Calculated properties

Task: estimate the HSE result for CdZnTeSe (Cc).
Answer: electronic permittivity 6.72, refractive index 2.59, birefringence 0.031, reflectance below the gap 0.196 and electronic polarisability 17.6 Å³ per formula unit

Q: What does r²SCAN give for Bi3O4F (P2/c, monoclinic)?
A: The vibrational free energy (50 K) is 45 meV/atom, the vibrational free energy (100 K) is 41 meV/atom, the vibrational free energy (200 K) is 23 meV/atom, the vibrational free energy (298 K) is -5 meV/atom, the vibrational free energy (600 K) is -128 meV/atom and the vibrational free energy (1000 K) is -349 meV/atom.